trigonal Sn4S5Te3 (No. 156), neutral Sn vacancy (site 1 of 4), 36-atom supercell, referenced to the pure elements / r2SCAN+D3(BJ) / energy of formation 5.05 eV
tetragonal MgAl2O4 (No. 141), W-for-Mg substitution, 1/4 substitution / mBJ / calculated widest gap in the density of states around EF 4.023 eV / calculated highest occupied to lowest unoccupied eigenvalue gap 0.000 eV
orthorhombic RaSrCdSb2 (No. 36), (110)-oriented surface, slab thickness = 9.4 Å / HISS / IP 3.35 eV
hexagonal TaAl (No. 194), neutral Ta self-interstitial, 36-site supercell / PBEsol / electronic DOS in a window of about ±0.4 eV centered on the Fermi energy 0.492 states/eV per atom
monoclinic Sc4SnSbTe2 (No. 10), Br-for-Te substitution (site 1 of 2), dopant: Br, 25% / SCAN / electronic DOS in a window of about ±0.4 eV centered on the Fermi energy 0.452 states/eV per atom
LaSb2 (P4/nmm), (100) surface, 4.5 Å film / HSE06 / vacuum work function 3.73 eV
monoclinic MgGa2Te4 (No. 5) / HSE06 / me* 0.38 m_e
rhombohedral Co2GeSi (No. 146), neutral Co vacancy (site 3 of 4), 32-atom supercell, referenced to the pure elements / SCAN+rVV10 (remark: doubtful: it includes the strain energy of another functional's geometry) / energy of formation 1.22 eV